First-principles data

| Formula | Case | Functional | Remark | Energy difference ΔE relative to the rutile structure [meV per formula unit] |
|---|---|---|---|---|
| α-PbO2-type TiO2 with 1 Lu for Ti and 1 Ta for Ti in 16 formula units | lowest arrangement found, stress-free | HSE06 on r2SCAN+rVV10 geometries | the same calculation in r2SCAN+rVV10 missed its lab check; the rutile cell can't hold a distortion that may lower it; these methods wrongly put other TiO2 phases below rutile; the α-PbO2-type cell's phonons weren't tested | -25.6 |